Computed values

a-InGaZnO4 (low density, 5.53 g/cc), Zn atom (bonded to 4 O; 3.61 Å from the defect) at interstitial H (charge -1; as H on metal; nearest metals Zn at 1.7 Å, Zn at 1.9 Å, Zn at 2.1 Å, Ga at 2.7 Å and Zn at 2.7 Å) | DFT (r2SCAN) (remark: such values missed their lab check; a learned potential made the glass; usually not the lowest form at this charge) | quadrupole coupling C_Q of ⁶⁷Zn: 30.4 MHz | field-gradient asymmetry η: 0.36
amorphous mixed oxide of indium, gallium and zinc in the atomic proportions 1:1:4, Zn atom (bonded to 4 O at 1.95 to 1.99 Å) (the lower in coupling of 2 such), defect-free, quenched sample 1 | LAK on r2SCAN geometries (remark: such values missed their lab check; a learned potential made the glass; the sign means little, as η is near 1) | quadrupole coupling C_Q of ⁶⁷Zn: -5.2 MHz
amorphous In-Ga-Zn oxide (In:Ga:Zn = 1:3:2), Zn atom (bonded to 4 O; to 5 O without the defect; 2.92 Å from the defect) at interstitial H (charge -1; as H on metal; nearest metals Ga at 1.6 Å, Ga at 2.4 Å, Zn at 2.4 Å, Ga at 2.8 Å and Zn at 2.9 Å) | LAK on r2SCAN geometries (remark: such values missed their lab check; a learned potential made the glass; usually not the lowest form at this charge; includes a lasting rearrangement of the glass) | quadrupole coupling C_Q of ⁶⁷Zn: 32.1 MHz
amorphous In-Ga-Zn oxide (In:Ga:Zn = 1:3:6), Zn atom (bonded to 4 O; 2.79 Å from the defect) at interstitial H (charge -1; as a hydroxyl; nearest metals Zn at 2.5 Å, Zn at 2.5 Å, Zn at 2.6 Å, Zn at 2.8 Å and Zn at 3.0 Å) | DFT (r2SCAN) (remark: such values missed their lab check; a learned potential made the glass; it may ionize in a larger cell; metals trap two of the electrons, and in HSE06 such forms are almost never as stable as charge +1) | quadrupole coupling C_Q of ⁶⁷Zn: 33.7 MHz | field-gradient asymmetry η: 0.26
amorphous indium zinc oxide with an atomic In:Zn ratio of 1:3, Zn atom (bonded to 4 O; 2.73 Å from the defect) at an O vacancy holding one H (charge +1; as H on metal; the missing O was bonded to 2 In and 2 Zn; nearest metals In at 2.1 Å, Zn at 2.2 Å, In at 2.5 Å, Zn at 2.7 Å and Zn at 2.7 Å) | LAK on r2SCAN geometries (remark: such values missed their lab check; a learned potential made the glass) | quadrupole coupling C_Q of ⁶⁷Zn: 18.0 MHz
amorphous In-Ga-Zn oxide (In:Ga:Zn = 5:1:6), Zn atom (bonded to 4 O; 3.45 Å from the defect) at interstitial H (charge +1; as a hydroxyl; nearest metals In at 2.6 Å, In at 2.6 Å, In at 2.7 Å, In at 2.8 Å and Zn at 3.5 Å) | LAK on r2SCAN geometries (remark: such values missed their lab check; a learned potential made the glass; includes a lasting rearrangement of the glass) | quadrupole coupling C_Q of ⁶⁷Zn: 17.3 MHz